DFT results

compound, symmetry, method, me* [m_0]
monoclinic KFeGe2O6, C2/c, r²SCAN+U, 44.00
monoclinic C6H4Cl3CsN2O3, P21/m, r²SCAN+rVV10, 5.40
LiGaSi2O6, C2/c, DFT-r2SCAN, 0.47
tetragonal sodium silver indium fluoride (NaAgInF6), P42nm, DFT-r2SCAN, 17.00